Relaxed structures from a DFT study of an N vacancy near the interface of Si3N4 on the polar faces of Al0.25Ga0.75N

They can include metastable forms and reference structures, such as a clean host or a free molecule. Learned potentials proposed many of the starting structures, and made any amorphous part.

A reaction's end (Al20Ga55H22N145Si50, charge +2), relaxed in r2SCAN:
292
Lattice="11.4786 0 0 -0.4415 11.4701 0 -0.3003 -0.2072 23.7841" pbc="T T T"
H 7.313 10.266 0.024
N 10.193 1.19 0.472
N 0.017 6.596 0.616
N 9.159 4.394 0.687
N 6.982 1.97 0.765
N 3.831 2.712 0.835
N 0.739 3.512 0.848
N 6.079 5.021 0.776
N 10.557 9.664 0.831
N 4.292 11.072 0.766
N 1.631 0.405 0.924
N 3.091 5.799 0.933
N 8.297 7.359 0.938
N 5.238 8.036 0.914
N 2.116 8.882 0.854
N 7.467 10.41 1.01
Ga 8.725 2.486 1.256
Al 9.248 10.955 1.328
Ga 6.536 0.268 1.421
Ga 3.348 0.888 1.442
Al 0.404 1.665 1.361
Ga 5.687 3.178 1.409
Ga 10.931 4.842 1.44
Ga 1.789 7.038 1.411
Ga 10.124 7.852 1.375
Al 0.836 10.179 1.419
Ga 2.576 4.094 1.469
Ga 7.825 5.562 1.463
Al 4.749 6.264 1.46
Ga 3.893 9.321 1.498
Ga 6.978 8.621 1.559
N 9.228 10.931 3.238
N 0.359 1.744 3.271
N 8.786 2.505 3.254
N 10.958 4.83 3.338
N 10.099 7.836 3.317
N 0.86 10.072 3.326
N 6.526 0.199 3.365
N 3.488 0.948 3.38
N 5.662 3.312 3.358
N 2.574 4.05 3.41
N 7.822 5.538 3.379
N 4.818 6.32 3.376
N 1.735 7.102 3.391
N 3.895 9.315 3.42
N 6.945 8.605 3.461
Ga 1.684 0.437 3.928
Ga 10.098 1.235 3.946
Ga 6.995 2.003 3.937
Al 3.041 5.82 3.943
Ga 10.549 9.646 3.942
Ga 3.902 2.746 3.99
Ga 0.805 3.504 3.978
Ga 9.194 4.274 3.968
Al 6.083 5.049 3.98
Ga -0.035 6.598 4.007
Ga 8.327 7.334 3.99
Al 5.212 8.071 4.018
Al 2.136 8.852 4.003
Ga 7.454 10.428 3.972
Ga 4.343 11.137 4.033
N 1.697 0.455 5.896
N 10.101 1.224 5.897
N 6.991 1.952 5.904
N 3.9 2.745 5.931
N 0.779 3.536 5.929
N 9.253 4.292 5.912
N 6.109 5.037 5.864
N 3.002 5.837 5.861
N 8.338 7.353 5.921
N 5.193 8.123 5.896
N 2.167 8.848 5.903
N 10.541 9.648 5.89
N 7.426 10.451 5.922
N -0.028 6.552 5.953
N 4.372 11.125 5.984
Al 6.551 0.208 6.528
Ga 8.764 2.492 6.517
Ga 5.674 3.253 6.533
Ga 2.574 4.043 6.524
Al 10.985 4.795 6.525
Ga 7.875 5.552 6.501
Ga 4.779 6.315 6.519
Al 1.725 7.091 6.494
Ga 10.116 7.869 6.532
Ga 6.98 8.638 6.501
Al 3.898 9.361 6.522
Ga 9.214 10.912 6.539
Ga 3.457 0.959 6.56
Ga 0.389 1.731 6.56
Ga 0.837 10.142 6.551
N 6.545 0.212 8.433
N 10.998 4.788 8.424
N 7.835 5.552 8.438
N 1.735 7.094 8.385
N 6.956 8.62 8.445
N 3.934 9.325 8.414
N 3.43 1 8.527
N 0.427 1.695 8.535
N 8.765 2.498 8.462
N 5.641 3.28 8.495
N 2.62 4.002 8.487
N 4.838 6.312 8.479
N 10.115 7.908 8.477
N 0.858 10.193 8.53
N 9.221 10.913 8.492
Ga 9.205 4.309 9.024
Al 6.117 5.03 9.045
Ga -0.031 6.601 9.017
Ga 8.324 7.358 9.009
Al 5.236 8.087 9.022
Ga 4.318 11.133 9.045
Ga 10.097 1.232 9.102
Ga 6.988 1.992 9.087
Al 3.909 2.754 9.093
Ga 0.848 3.514 9.119
Ga 3.033 5.811 9.075
Ga 2.166 8.856 9.101
Ga 7.437 10.401 9.067
Al 1.729 0.455 9.167
Ga 10.568 9.691 9.173
N 6.143 5.003 10.943
N -0.005 6.645 10.95
N 8.36 7.382 10.926
N 5.234 8.086 10.915
N 3.916 2.764 11.003
N 9.202 4.315 10.956
N 2.981 5.838 11.027
N 7.445 10.403 11.03
N 4.272 11.051 10.992
N 1.71 0.465 11.119
N 10.084 1.293 11.052
N 7.049 1.972 11.067
N 0.824 3.499 11.126
N 2.199 8.807 11.076
N 10.575 9.756 11.203
Ga 10.975 4.869 11.5
Ga 4.797 6.274 11.539
Ga 6.482 0.153 11.567
Al 0.359 1.718 11.647
Al 8.796 2.575 11.56
Ga 5.689 3.235 11.623
Ga 7.87 5.625 11.571
Al 1.692 7.069 11.642
Ga 10.111 7.907 11.581
Ga 7.003 8.598 11.559
Al 3.952 9.27 11.585
Ga 3.512 0.973 11.672
Ga 2.608 4.057 11.746
Ga 9.14 11.021 11.725
Ga 0.956 10.116 11.836
H 0.231 1.562 13.235
H 3.922 1.172 13.315
N 6.066 -0.089 13.389
N 8.952 2.938 13.374
N 5.002 6.11 13.447
N 10.807 5.21 13.454
N 8.095 5.785 13.499
N 1.432 7.145 13.528
N 10.023 7.835 13.498
N 7.013 8.289 13.464
N 4.093 8.692 13.542
N 2.94 4.248 13.636
N 5.564 3.148 13.704
N 9.001 -0.025 13.773
H 0.005 4.542 13.838
N 1.595 9.826 13.807
Si 9.147 4.56 13.91
H 4.307 9.636 13.911
H 6.532 3.374 13.957
Si 8.429 7.42 14.01
Si 5.52 7.609 14.03
Si -0.176 6.857 14.052
H 0.379 2.675 14.234
Si 4.552 4.647 14.18
Si 5.506 1.281 14.348
Si 2.428 8.348 14.26
H 9.294 10.951 14.319
Si 6.932 11.152 14.448
Si 8.782 1.686 14.514
N 0.519 3.352 15.014
N 7.198 1.358 15.066
Si 2.178 3.809 15.074
Si 0.899 10.593 15.086
N 1.511 0.796 15.354
N 9.18 4.3 15.584
N 10.68 10.605 15.558
N 10.037 1.762 15.737
N 3.368 2.697 15.694
N 8.527 7.863 15.746
N 4.634 0.409 15.76
N 5.745 7.626 15.752
N 6.609 10.169 15.786
N 4.678 4.83 15.919
N -0.339 6.803 15.871
Si 10.534 3.358 15.991
N 2.859 8.047 15.96
Si -0.115 0.793 16.099
Si 3.017 1.139 16.142
H 8.976 5.072 16.201
N 1.94 5.217 16.19
Si 7.074 8.591 16.295
Si 0.378 5.489 16.691
Si 4.427 7.886 16.733
Si 4.527 3.339 16.811
Si 9.865 7.613 16.787
N 1.332 10.056 16.753
Si 5.3 10.873 16.761
H 6.411 2.068 16.875
Si 3.427 5.384 17.024
Si -0.322 10.239 17.177
Si 2.614 9.194 17.293
N 11.044 4.133 17.423
N 4.302 9.545 17.393
N 5.69 2.366 17.54
H 7.033 6.092 17.644
N 2.586 1.343 17.786
N -0.13 0.353 17.855
N 4.029 6.693 17.929
N 10.48 8.895 17.883
N 6.856 0.134 18.021
N 3.463 4.006 18.024
N 9.595 6.484 18.02
N 7.127 8.778 18.011
H 2.033 0.613 18.205
Si 8.075 6.06 18.686
Si 7.378 10.382 18.73
Si 2.669 2.728 18.78
H 0.976 8.887 18.753
Si 10.08 3.929 18.919
Si 5.917 1.315 18.98
N 9.669 2.252 18.985
H 8.665 2.226 19.137
N 1.928 8.844 19.14
Si 10.378 0.72 19.275
N 8.422 4.491 19.258
Si 10.762 6.676 19.338
N 8.993 10.7 19.344
Si 4.256 6.319 19.648
Si 6.512 8.143 19.567
Si 10.104 9.343 19.572
N 4.984 -0.038 19.792
N 1.308 3.03 19.827
N -0.402 5.058 19.812
N 3.844 2.324 19.942
N 5.397 4.948 19.996
N 2.481 5.91 20.106
N 7.517 6.889 20.107
Si 1.44 7.276 20.089
N 4.877 7.958 20.079
N 6.426 2.538 20.184
N 6.649 9.771 20.169
Si 7.107 4.125 20.297
N 9.892 7.838 20.268
N 2.151 0.37 20.367
Si 1.149 4.641 20.493
N -0.016 9.926 20.508
Si 1.704 10.152 20.509
Si 3.795 0.782 20.64
Si 4.903 3.404 20.599
Si 4.799 9.781 20.635
Si 1.12 1.623 20.929
N 10.994 0.928 21.01
H -0.381 10.764 21.005
Si 8.68 7.39 21.38
N 3.129 9.874 21.488
N 0.731 7.462 21.732
H 0.182 8.324 21.694
Si 7.243 10.114 21.787
N 8.355 0.3 22.003
N 7.33 4.36 22.035
N 0.744 4.838 22.189
N 9.549 6.023 22.227
N 8.162 8.759 22.213
N 5.51 10.165 22.24
N 4.071 0.952 22.318
N 4.502 3.657 22.252
H 7.559 0.841 22.368
Si 9.799 1.255 22.403
N 1.668 2.32 22.4
N 10.097 3.038 22.368
H 5.441 6.148 22.402
Si -0.188 6.232 22.627
Si 8.94 4.4 22.708
Si 5.747 4.763 22.818
Si 4.043 10.84 22.814
Si 3.424 2.423 22.906
Si 0.358 3.354 22.917
H 1.878 8.624 23.618
H 10.196 9.432 23.592
H 7.934 7.311 23.713
H 4.971 7.88 23.677

A reaction's end (Al20Ga55H22N145Si50, charge +2), relaxed in r2SCAN:
292
Lattice="11.4786 0 0 -0.4415 11.4701 0 -0.3003 -0.2072 23.7841" pbc="T T T"
H 7.301 10.296 0.006
N 10.203 1.206 0.461
N 0.031 6.612 0.622
N 9.179 4.407 0.688
N 6.992 1.975 0.758
N 3.845 2.71 0.827
N 0.758 3.526 0.842
N 6.096 5.023 0.771
N 10.565 9.675 0.827
N 4.304 11.07 0.765
N 1.64 0.413 0.919
N 3.102 5.807 0.919
N 8.307 7.369 0.923
N 5.246 8.039 0.909
N 2.124 8.891 0.865
N 7.475 10.416 0.992
Ga 8.734 2.495 1.256
Al 9.255 10.966 1.32
Ga 6.546 0.275 1.422
Ga 3.357 0.89 1.444
Al 0.415 1.675 1.357
Ga 5.699 3.179 1.41
Ga 10.948 4.85 1.445
Ga 1.804 7.045 1.422
Ga 10.132 7.865 1.379
Al 0.842 10.189 1.424
Ga 2.594 4.1 1.466
Ga 7.839 5.571 1.464
Al 4.761 6.267 1.456
Ga 3.904 9.324 1.508
Ga 6.986 8.629 1.552
N 9.23 10.937 3.23
N 0.364 1.751 3.266
N 8.791 2.511 3.25
N 10.966 4.835 3.339
N 10.103 7.842 3.316
N 0.863 10.078 3.328
N 6.53 0.203 3.361
N 3.493 0.951 3.38
N 5.668 3.316 3.356
N 2.582 4.055 3.405
N 7.828 5.544 3.376
N 4.823 6.324 3.371
N 1.742 7.106 3.393
N 3.9 9.319 3.424
N 6.95 8.61 3.452
Ga 1.688 0.443 3.933
Ga 10.103 1.24 3.946
Ga 7 2.007 3.941
Al 3.047 5.823 3.95
Ga 10.55 9.653 3.944
Ga 3.908 2.749 3.993
Ga 0.813 3.509 3.98
Ga 9.2 4.279 3.969
Al 6.088 5.053 3.98
Ga -0.031 6.604 4.011
Ga 8.331 7.34 3.993
Al 5.218 8.074 4.02
Al 2.139 8.858 4.008
Ga 7.458 10.432 3.973
Ga 4.348 11.142 4.037
N 1.698 0.459 5.897
N 10.101 1.226 5.894
N 6.991 1.954 5.904
N 3.9 2.747 5.931
N 0.78 3.538 5.928
N 9.253 4.295 5.91
N 6.109 5.039 5.861
N 3.002 5.839 5.863
N 8.337 7.357 5.922
N 5.193 8.126 5.895
N 2.166 8.851 5.904
N 10.54 9.652 5.889
N 7.425 10.454 5.92
N -0.028 6.555 5.954
N 4.372 11.127 5.985
Al 6.55 0.21 6.534
Ga 8.764 2.494 6.519
Ga 5.673 3.255 6.537
Ga 2.574 4.045 6.531
Al 10.985 4.797 6.529
Ga 7.875 5.553 6.503
Ga 4.779 6.317 6.524
Al 1.724 7.094 6.499
Ga 10.115 7.872 6.537
Ga 6.978 8.642 6.507
Al 3.896 9.363 6.526
Ga 9.213 10.916 6.544
Ga 3.457 0.961 6.567
Ga 0.388 1.733 6.565
Ga 0.836 10.145 6.556
N 6.539 0.212 8.437
N 10.993 4.786 8.424
N 7.83 5.55 8.436
N 1.73 7.096 8.387
N 6.947 8.623 8.448
N 3.925 9.328 8.416
N 3.425 0.999 8.53
N 0.422 1.694 8.537
N 8.76 2.497 8.461
N 5.636 3.28 8.495
N 2.615 4.002 8.489
N 4.832 6.313 8.48
N 10.109 7.909 8.478
N 0.853 10.193 8.53
N 9.215 10.914 8.494
Ga 9.2 4.307 9.028
Al 6.111 5.029 9.048
Ga -0.036 6.6 9.021
Ga 8.315 7.356 9.008
Al 5.225 8.089 9.027
Ga 10.091 1.232 9.11
Ga 6.984 1.993 9.093
Al 3.904 2.753 9.1
Ga 0.843 3.512 9.129
Ga 3.025 5.812 9.082
Ga 2.158 8.857 9.111
Ga 7.431 10.404 9.076
Ga 4.312 11.132 9.059
Al 1.724 0.453 9.175
Ga 10.563 9.693 9.179
N 6.131 5 10.943
N -0.016 6.641 10.948
N 8.341 7.378 10.92
N 5.212 8.087 10.916
N 3.908 2.761 11.006
N 9.192 4.308 10.957
N 2.968 5.837 11.031
N 7.434 10.406 11.039
N 4.263 11.048 11.005
N 1.703 0.459 11.121
N 10.075 1.29 11.059
N 7.041 1.972 11.07
N 0.817 3.492 11.132
N 2.183 8.807 11.085
N 10.565 9.757 11.203
Ga 10.966 4.863 11.506
Ga 4.785 6.271 11.541
Ga 6.47 0.157 11.58
Al 8.788 2.571 11.574
Ga 5.679 3.232 11.625
Ga 7.86 5.618 11.573
Ga 10.096 7.905 11.569
Ga 6.983 8.596 11.552
Al 3.932 9.267 11.601
Ga 3.499 0.972 11.692
Al 0.352 1.708 11.658
Al 1.677 7.068 11.656
Ga 9.132 11.018 11.736
Ga 2.601 4.055 11.756
Ga 0.944 10.114 11.858
H 0.226 1.517 13.241
H 3.88 1.171 13.318
N 6.063 -0.053 13.406
N 8.946 2.932 13.387
N 10.788 5.202 13.445
N 4.995 6.106 13.444
N 6.978 8.284 13.447
N 8.074 5.773 13.5
N 1.402 7.143 13.535
N 9.988 7.831 13.47
N 2.942 4.249 13.638
N 4.061 8.682 13.563
N 5.563 3.146 13.714
N 8.996 -0.02 13.804
H -0.014 4.539 13.848
N 1.586 9.819 13.835
Si 9.139 4.557 13.918
H 4.269 9.623 13.94
H 6.532 3.377 13.957
Si -0.217 6.853 14.047
Si 8.396 7.42 13.981
Si 5.492 7.608 14.028
Si 4.548 4.646 14.182
H 0.409 2.634 14.254
Si 2.393 8.331 14.301
H 9.286 10.942 14.34
Si 5.515 1.306 14.378
Si 6.922 11.174 14.471
Si 8.795 1.697 14.55
N 0.53 3.351 14.994
N 7.204 1.374 15.103
Si 2.164 3.847 15.08
Si 0.918 10.58 15.132
N 1.507 0.786 15.39
N 9.191 4.298 15.592
N 10.691 10.584 15.583
N 3.356 2.726 15.714
N 5.707 7.638 15.75
N 8.476 7.891 15.7
N 4.618 0.432 15.778
N 10.058 1.782 15.774
N -0.397 6.812 15.821
N 6.562 10.177 15.79
N 4.684 4.841 15.921
Si 10.58 3.394 15.993
N 2.81 8.015 16.011
Si -0.121 0.769 16.131
Si 3.004 1.166 16.159
H 9.024 5.087 16.199
N 1.928 5.238 16.192
Si 7.035 8.6 16.278
Si 9.81 7.62 16.713
Si 4.389 7.917 16.729
Si 4.52 3.362 16.827
Si 0.414 5.645 16.801
N 1.344 10.036 16.808
Si 5.245 10.859 16.771
H 6.381 2.064 16.875
Si 3.42 5.413 17.002
Si -0.303 10.19 17.197
N 11.066 4.194 17.422
N 4.256 9.539 17.424
Si 2.533 9.107 17.471
N 5.681 2.377 17.559
H 6.866 6.035 17.694
N 2.555 1.391 17.799
N -0.128 0.309 17.878
N 9.441 6.463 17.921
N 4.047 6.697 17.928
N 10.444 8.843 17.855
N 6.847 0.13 18.019
N 3.469 4.054 18.048
N 7.123 8.777 17.998
H 0.501 6.614 18.124
H 1.977 0.669 18.2
H 8.768 2.213 18.59
Si 7.974 6.008 18.661
Si 7.381 10.38 18.71
Si 2.659 2.776 18.784
Si 10.131 3.927 18.902
Si 5.924 1.3 18.978
N 9.707 2.25 18.98
N 8.441 4.469 19.244
Si 10.589 6.604 19.172
Si 10.381 0.704 19.28
N 2.019 8.781 19.255
N 8.994 10.677 19.337
Si 10.138 9.328 19.53
Si 4.343 6.289 19.611
Si 6.543 8.151 19.56
N 4.963 -0.052 19.792
N 1.31 3.105 19.845
N -0.39 5.129 19.811
N 3.833 2.348 19.948
N 5.461 4.926 19.988
N 7.569 6.91 20.093
N 4.923 7.928 20.09
N 6.429 2.495 20.201
N 2.582 5.992 20.218
N 10.014 7.784 20.214
N 6.646 9.782 20.155
Si 7.164 4.046 20.307
N 2.148 0.38 20.352
Si 1.672 10.152 20.41
Si 1.169 4.735 20.51
Si 1.996 7.56 20.517
N -0.042 9.944 20.504
Si 3.786 0.802 20.617
Si 4.928 3.397 20.595
Si 4.804 9.767 20.61
Si 1.125 1.652 20.919
N 10.997 0.962 20.999
H -0.403 10.777 20.999
Si 8.745 7.387 21.344
N 3.083 9.772 21.483
N 0.77 7.504 21.748
H 0.23 8.37 21.656
Si 7.269 10.123 21.759
N 8.364 0.309 21.998
N 7.37 4.334 22.035
N 8.253 8.79 22.134
N 0.766 4.875 22.197
N 9.579 6.043 22.227
N 5.507 10.137 22.224
N 4.057 0.916 22.302
N 4.536 3.637 22.251
H 7.565 0.85 22.355
Si 9.81 1.272 22.394
N 1.685 2.335 22.393
N 10.129 3.062 22.362
H 5.48 6.129 22.384
Si -0.168 6.257 22.642
Si 8.972 4.409 22.712
Si 5.778 4.747 22.815
Si 4.043 10.811 22.817
Si 3.44 2.409 22.9
Si 0.383 3.375 22.913
H 1.882 8.648 23.629
H 10.206 9.441 23.588
H 7.954 7.3 23.696
H 4.977 7.887 23.673

A reaction's end (Al20Ga55H22N145Si50, charge +2), relaxed in r2SCAN:
292
Lattice="11.4786 0 0 -0.4415 11.4701 0 -0.3003 -0.2072 23.7841" pbc="T T T"
H 7.264 10.33 0.003
N 10.207 1.198 0.471
N 0.039 6.605 0.614
N 9.183 4.401 0.687
N 6.998 1.973 0.768
N 3.849 2.709 0.835
N 6.1 5.021 0.773
N 10.569 9.67 0.825
N 4.316 11.069 0.771
N 1.645 0.409 0.928
N 0.761 3.516 0.851
N 3.106 5.802 0.927
N 8.313 7.366 0.909
N 5.248 8.035 0.909
N 2.13 8.888 0.861
N 7.478 10.415 0.987
Ga 8.74 2.491 1.257
Al 9.257 10.961 1.316
Ga 6.551 0.274 1.431
Ga 3.365 0.886 1.442
Al 0.418 1.669 1.363
Ga 5.703 3.179 1.411
Ga 10.952 4.845 1.442
Ga 1.808 7.042 1.417
Ga 10.138 7.859 1.368
Al 0.845 10.184 1.421
Ga 2.596 4.095 1.469
Ga 7.844 5.569 1.458
Al 4.766 6.264 1.457
Ga 6.991 8.627 1.539
Ga 3.908 9.323 1.504
N 9.231 10.934 3.229
N 0.365 1.748 3.272
N 8.794 2.511 3.254
N 10.968 4.834 3.339
N 10.105 7.839 3.311
N 0.865 10.074 3.328
N 6.533 0.203 3.37
N 3.496 0.95 3.382
N 5.67 3.315 3.359
N 2.583 4.053 3.409
N 7.831 5.544 3.373
N 4.826 6.323 3.373
N 1.743 7.105 3.392
N 6.953 8.609 3.444
N 3.902 9.318 3.424
Ga 1.69 0.441 3.929
Ga 10.103 1.237 3.945
Ga 7.003 2.008 3.941
Al 3.049 5.822 3.946
Ga 10.552 9.65 3.939
Ga 3.91 2.748 3.993
Ga 0.814 3.508 3.979
Ga 9.202 4.279 3.967
Al 6.091 5.052 3.979
Ga -0.029 6.603 4.007
Ga 8.333 7.34 3.987
Al 5.221 8.074 4.015
Al 2.141 8.856 4.005
Ga 7.46 10.429 3.97
Ga 4.349 11.141 4.037
N 1.698 0.46 5.897
N 10.1 1.227 5.896
N 6.991 1.956 5.907
N 3.899 2.748 5.933
N 0.779 3.54 5.93
N 9.253 4.296 5.912
N 6.109 5.04 5.862
N 3.002 5.84 5.863
N 8.336 7.358 5.92
N 5.194 8.127 5.894
N 2.166 8.852 5.904
N 10.539 9.652 5.888
N 7.424 10.454 5.92
N -0.028 6.556 5.954
N 4.372 11.129 5.987
Al 6.55 0.212 6.531
Ga 8.764 2.495 6.518
Ga 5.672 3.256 6.537
Ga 2.574 4.046 6.528
Al 10.985 4.798 6.528
Ga 7.874 5.554 6.5
Ga 4.779 6.318 6.519
Al 1.724 7.095 6.497
Ga 10.115 7.873 6.533
Ga 6.977 8.643 6.502
Al 3.896 9.365 6.523
Ga 9.212 10.917 6.541
Ga 3.457 0.963 6.565
Ga 0.387 1.734 6.563
Ga 0.835 10.146 6.551
N 6.537 0.217 8.437
N 10.992 4.789 8.427
N 7.827 5.553 8.437
N 1.728 7.098 8.389
N 6.944 8.627 8.447
N 3.923 9.332 8.415
N 3.423 1.005 8.532
N 0.419 1.698 8.538
N 8.757 2.501 8.462
N 5.631 3.283 8.498
N 2.612 4.005 8.49
N 4.829 6.316 8.479
N 10.107 7.912 8.478
N 0.85 10.197 8.528
N 9.212 10.918 8.494
Ga 9.197 4.31 9.025
Al 6.107 5.032 9.045
Ga -0.038 6.603 9.018
Ga 8.311 7.36 9.002
Al 5.222 8.091 9.022
Ga 10.088 1.237 9.11
Ga 6.98 1.997 9.093
Al 3.9 2.758 9.104
Ga 0.843 3.514 9.127
Ga 3.024 5.812 9.081
Ga 2.156 8.863 9.104
Ga 7.427 10.409 9.073
Ga 4.31 11.138 9.055
Al 1.722 0.458 9.172
Ga 10.56 9.699 9.173
N 6.125 5.005 10.942
N 8.334 7.385 10.916
N 5.206 8.09 10.913
N 3.899 2.771 11.014
N 9.19 4.314 10.958
N 2.964 5.84 11.033
N -0.02 6.645 10.952
N 7.428 10.412 11.037
N 4.259 11.056 11.002
N 1.697 0.464 11.117
N 10.068 1.298 11.061
N 7.035 1.98 11.073
N 0.814 3.495 11.136
N 2.178 8.816 11.082
N 10.559 9.763 11.203
Ga 10.965 4.862 11.497
Ga 4.781 6.274 11.542
Ga 6.975 8.603 11.545
Ga 6.465 0.164 11.58
Al 8.781 2.578 11.577
Ga 5.672 3.238 11.631
Ga 7.854 5.623 11.563
Al 1.679 7.076 11.642
Ga 10.086 7.914 11.553
Al 3.93 9.276 11.589
Ga 3.493 0.978 11.694
Al 0.348 1.711 11.66
Ga 9.125 11.027 11.736
Ga 2.593 4.062 11.776
Ga 0.937 10.124 11.85
H 0.223 1.512 13.242
H 3.86 1.171 13.318
N 6.056 -0.044 13.406
N 8.936 2.947 13.393
N 10.792 5.203 13.45
N 4.984 6.111 13.448
N 6.968 8.29 13.442
N 8.066 5.782 13.489
N 1.404 7.16 13.531
N 9.983 7.826 13.466
N 4.06 8.699 13.556
N 5.545 3.155 13.722
N 2.915 4.279 13.666
N 8.989 -0.011 13.801
N 1.569 9.832 13.835
H -0.018 4.534 13.869
Si 9.13 4.571 13.917
H 4.28 9.642 13.926
H 6.513 3.391 13.965
Si -0.215 6.841 13.98
Si 8.382 7.425 13.971
Si 5.483 7.613 14.026
Si 4.526 4.658 14.199
H 0.42 2.63 14.271
Si 2.402 8.361 14.286
H 9.282 10.958 14.341
Si 5.511 1.314 14.384
Si 8.79 1.704 14.549
Si 6.916 11.181 14.471
N 0.521 3.36 14.997
N 7.2 1.381 15.102
Si 2.142 3.875 15.119
Si 0.897 10.595 15.133
N 1.501 0.793 15.404
N 9.232 4.366 15.586
N 10.671 10.612 15.577
N 3.341 2.736 15.726
N 5.686 7.643 15.747
N 8.464 7.895 15.686
N 4.616 0.439 15.777
N 10.043 1.802 15.774
N 6.553 10.178 15.784
N 4.659 4.848 15.936
N -0.293 6.93 15.866
Si 10.579 3.412 15.999
H 0.503 7.572 16.016
N 2.781 8.021 16.005
Si -0.133 0.794 16.14
Si 3.003 1.172 16.163
H 9.015 5.112 16.231
N 1.88 5.237 16.279
Si 7.016 8.6 16.276
Si 4.367 7.908 16.732
Si 4.519 3.358 16.838
Si 9.749 7.663 16.761
N 1.303 10.008 16.801
Si 5.246 10.864 16.776
H 6.386 2.06 16.881
Si 3.4 5.396 17.042
Si 0.426 5.627 17.096
Si -0.341 10.216 17.197
N 4.24 9.543 17.411
N 11.03 4.12 17.468
Si 2.523 9.124 17.478
N 5.684 2.37 17.563
H 6.841 6.03 17.713
N 2.574 1.361 17.809
N 10.403 8.873 17.839
N -0.145 0.325 17.885
N 9.418 6.431 17.869
N 4.029 6.699 17.938
N 6.856 0.122 18.023
N 7.116 8.767 17.992
N 3.477 4.029 18.069
H 1.999 0.637 18.211
H 8.755 2.147 18.549
Si 7.977 5.995 18.653
Si 7.389 10.365 18.718
Si 2.669 2.743 18.801
Si 5.928 1.293 18.99
N 9.645 2.198 19.04
Si 10.081 3.87 18.952
Si 10.725 6.531 19.04
N 8.407 4.444 19.226
Si 10.369 0.677 19.311
N 2.027 8.774 19.265
N 9.004 10.643 19.355
Si 4.335 6.283 19.622
Si 6.547 8.131 19.564
Si 10.151 9.281 19.551
N 4.985 -0.057 19.8
N 1.31 3.051 19.848
N -0.445 5.045 19.852
N 3.833 2.322 19.968
N 5.446 4.919 19.997
N 7.584 6.896 20.084
N 10.066 7.699 20.13
N 4.927 7.915 20.099
N 6.421 2.49 20.212
N 2.543 5.926 20.17
N 6.656 9.762 20.159
Si 7.149 4.043 20.309
N 2.156 0.351 20.368
Si 1.86 7.452 20.38
Si 1.13 4.668 20.502
N -0.028 9.907 20.532
Si 1.699 10.124 20.466
Si 3.797 0.771 20.641
Si 4.918 3.387 20.605
Si 4.821 9.761 20.637
Si 1.134 1.618 20.932
N 11.006 0.934 21.016
H -0.395 10.739 21.023
Si 8.808 7.358 21.289
N 3.138 9.834 21.509
H 0.22 8.334 21.63
N 0.77 7.473 21.724
Si 7.314 10.098 21.753
N 8.384 0.29 22.002
N 7.37 4.33 22.036
N 8.338 8.78 22.078
N 0.777 4.846 22.201
N 9.592 6.022 22.223
N 5.552 10.132 22.242
H 7.575 0.823 22.346
N 4.087 0.929 22.319
N 4.53 3.646 22.259
Si 9.819 1.258 22.401
N 1.69 2.312 22.404
N 10.132 3.043 22.371
H 5.49 6.133 22.389
Si -0.161 6.228 22.631
Si 8.976 4.398 22.707
Si 5.781 4.749 22.815
Si 4.076 10.819 22.819
Si 3.448 2.409 22.906
Si 0.388 3.353 22.921
H 1.895 8.646 23.625
H 10.203 9.434 23.585
H 7.97 7.285 23.68
H 4.973 7.882 23.672
